Task: estimate the DD-RSH-CAM result for interstitial phosphorus (P<sub>i</sub>) in ordered Mg<sub>0.5</sub>Zn<sub>0.5</sub>O [Pmc2<sub>1</sub>] (ordered alloy) (remark: this charge state isn't settled).
Answer: distance between P and its nearest neighbor O in the +5 charge state 1.52 Å, distance between P and its nearest neighbor O in the +3 charge state 1.57 Å, distance between P and its nearest neighbor O in the +1 charge state 1.57 Å, distance between P and its nearest neighbor O in the 0 charge state 1.56 Å and distance between P and its nearest neighbor O in the -1 charge state 1.68 Å

Q: What does DD-RSH-CAM give for interstitial phosphorus (P<sub>i</sub>) in zircon (ZrSiO<sub>4</sub>) (remark: the guest may have taken a host atom's site)?
A: The distance between P and its nearest neighbor O in the +5 charge state is 1.48 Å.

Q: What does DFT-HSE06 give for phosphorus on the aluminum site (P<sub>Al</sub>) in normal spinel Al<sub>2</sub>MgO<sub>4</sub>?
A: The distance between P and its nearest neighbor O in the +2 charge state is 1.73 Å, the P displacement from the ideal lattice site, charge state +2 is 0.00 Å, the distance between P and its nearest neighbor O in the 0 charge state is 1.69 Å and the P displacement from the ideal lattice site, charge state 0 is 0.19 Å.